At the r2SCAN meta-GGA level, baryte (barium sulfate) shows a hole effective mass along b of 6.4 m0, a hole eff. mass (c direction) of 8.4 m0 and a hole effective mass along [100] of 21 m0. According to r2SCAN meta-GGA, Ba$_{2}$LaZn$_{2}$TaO$_{8}$ (P4/mmm, #123) has a m* of holes parallel to the (001) plane of 0.57 m0. According to r²SCAN+rVV10, C$_{18}$H$_{30}$Ag$_{6}$N$_{4}$O$_{18}$S$_{2}$ (P$\bar{1}$, #2) has a hole effective mass at 20° from the a* axis of 1.9 m0 and a m$_{h}$* (11° from c) of 4.1 m0. According to r²SCAN+rVV10, CrSCl (R3m) has a m* of holes parallel to the (001) plane of 3.2 m0 and a hole eff. mass (c direction) of 4.8 m0. At the r²SCAN+rVV10 level, the barium plutonium chloride BaPuCl$_{4}$ (C2/c, #15) shows a hole eff. mass (c direction) of 16 m0. At the r2SCAN meta-GGA level, layered perovskite lanthanum dititanate (P2$_{1}$, #4) shows a hole effective mass along [100] of 5.1 m0, a hole effective mass along b of 6.8 m0 and an out-of-plane hole effective mass (⊥ ab) of 8.2 m0. According to r²SCAN+U, K$_{2}$NiWO$_{2}$(PO$_{4}$)$_{2}$ (P4$_{1}$2$_{1}$2, #92) has a m* of holes parallel to the (001) plane of 21 m0 and a hole eff. mass (c direction) of 2.9 m0. At the r2SCAN meta-GGA level, the sodium gold hydride Na$_{2}$AuH$_{5}$ (I4mm, #107) shows a m* of holes parallel to the (001) plane of 1.2 m0 and a hole eff. mass (c direction) of 0.37 m0. According to r²SCAN+rVV10, the sodium lithium manganese telluride NaLiMnTe$_{2}$ (P3m1, #156) has a m* of holes parallel to the (001) plane of 0.65 m0 and a hole eff. mass (c direction) of 2.4 m0. According to r²SCAN+rVV10, the thallium beryllium chloride Tl$_{2}$BeCl$_{4}$ (P2$_{1}$/m, #11) has a hole mass 7° off the a-axis of 0.68 m0, a m* of holes at 7° from the normal to (001) of 4.2 m0 and a hole effective mass along b of 5.2 m0. According to r²SCAN+rVV10, the zinc manganese telluride Zn$_{4}$MnTe$_{5}$ (Cm, #8) has a hole effective mass at 5° from [10$\bar{1}$] of 0.45 m0, a m* of holes at 21° from the normal to (001) of 0.67 m0 and a hole effective mass along b of 1.2 m0. At the r2SCAN meta-GGA level, BaCu2HfS4 (I222) shows a hole eff. mass (c direction) of 0.53 m0, a hole effective mass along b of 0.55 m0 and a hole effective mass along [100] of 1.7 m0. At the r2SCAN meta-GGA level, Ca$_{2}$Al$_{3}$Si$_{3}$O$_{13}$ (P2$_{1}$/m, #11) shows a hole effective mass along b of 1.3 m0 and a m$_{h}$* (3° from c) of 3.7 m0. At the r2SCAN meta-GGA level, barium tungstate (Cmcm, #63) shows a hole effective mass along [100] of 1.9 m0, a hole eff. mass (c direction) of 4.2 m0 and a hole effective mass along b of 8.3 m0. According to r2SCAN meta-GGA, RaSrPb2O6 (Pmc21) has a hole effective mass along [100] of 1.8 m0, a hole eff. mass (c direction) of 1.9 m0 and a hole effective mass along b of 2.4 m0. According to r2SCAN meta-GGA, KTP-type RbSnO(AsO$_{4}$) has a hole eff. mass (c direction) of 1.5 m0 and a hole effective mass along b of 8.5 m0.